Computed values

orthorhombic As3Ga4InSb2(010) surface (#44), d_slab = 6.4 Å; PBE; mean nearest-neighbour distance: 2.571 angstrom; height difference between the highest and lowest nuclei in the film: 5.018 angstrom; minimum distance between any two atoms: 2.487 angstrom
1T-tin(IV) sulfide; PBE+D3(BJ); calculated lowest direct bandgap: 1.679 eV [measured: smallest direct gap = 2.88 eV (CdI2 type (C6), direct transition, optical absorption)]
GeSi2N4 (P21/m), (001) surface, 13.6 Å film; HSE06@PBE; calculated lowest direct bandgap: 4.484 eV
HfTiN2 (P-3m1); PBEsol; volume: 10.8 A^3/atom
SnSi2 (P3m1), Sb substituting for Sn (site 1 of 4), 1 in 12; PBEsol; D(E) averaged from about 0.4 eV below to about 0.4 eV above EF: 0.190 states/eV per atom
theta-aluminium oxide(100) surface, d_slab = 22.9 Å; PBEsol; ionization potential (IP): 6.83 eV
SnGeO4 (Pnc2), neutral Ge-on-Sn antisite, 24-atom cell, from the pure elements; rSCAN (remark: doubtful: it includes the strain energy of another functional's geometry); formation energy E_f: 0.56 eV
trigonal AuNiPdSn (#156); PBEsol; a-axis length: 3.990 angstrom; c lattice constant: 5.155 angstrom; calculated density: 11.23 g/cc; mean nearest-neighbour distance: 2.510 angstrom; minimum distance between any two atoms: 2.489 angstrom
monoclinic GeSi2Sn (#6), Pb-for-Sn substitution (Pb(Sn)) (next to 3 Ge and 1 Si), +1.5% biaxial strain in the (010) plane ({11-20} of the parent hexagonal lattice), 12.5% Pb doping; r²SCAN+rVV10 (remark: doubtful: the cell isn't fully relaxed); calculated energy of the lowest unoccupied state relative to the highest occupied state: 0.000 eV
trigonal MoSeTe3W (#156), I-for-Te substitution (I(Te)) (site 2 of 3), 1 out of 12; LDA (remark: doubtful: it includes the strain energy of another functional's geometry); ΔE_sub: 0.57 eV
monoclinic NbAs2 (niobium diarsenide) (#12), (100)-oriented surface, d_slab = 8.1 Å; PBEsol; work function φ: 4.65 eV
TiGeSi2N4O2 (P1); HSE06 (remark: doubtful: it includes the strain energy of another functional's geometry); mixing enthalpy with respect to Cm GeSiN2O and Cm TiSiN2O: 22.64 meV per atom